Calculated properties

Calculations on BaTiO3 [P4mm] (tetragonal perovskite structure, in tension along [111], other stresses relaxed) with r²SCAN (remark: in r2SCAN the structure is unstable, or nearly so, even before it's strained; the structure may change to another form before the highest stress) yield a bond distance r_Ti–O (bond with the largest elongation, ε_tensile = 15%) of 2.703 Å and a bond distance r_Ti–O (bond with the largest elongation, ε_tensile = 17.5%) of 2.795 Å.